Computed values

Compound & Space group & Functional & Computed band gap [eV] & experimental value \\
\hline
LaHfN2 & Fd-3m & DFT (r2SCAN) & 0.00 & - \\
Mg3Bi2 & I-42d & DFT (r2SCAN) & 0.94 & Mg3Bi2 (amorphous): optical gap 0.26 eV (film, 85 K, as deposited, unannealed, optical absorption) \\
ZrRuRhAl & P63mc & DFT (r2SCAN) & 0.00 & - \\
Be₁₀O₇N₂ & P3m1 & DD-RSH-CAM & 6.62 & - \\
Pt₃B₂S₆ & P6/m & hybrid DFT (HSE06) & 1.26 & - \\
BaGeAs2 & C2/c & HSE06+D3 & 0.00 & - \\
ordered SnTe₀.₂S₀.₈ & Cc & hybrid DFT (HSE06) & 1.41 & - \\
Mg₂TaON₂ & P6₃/mmc & DFT (r2SCAN) & 0.35 & - \\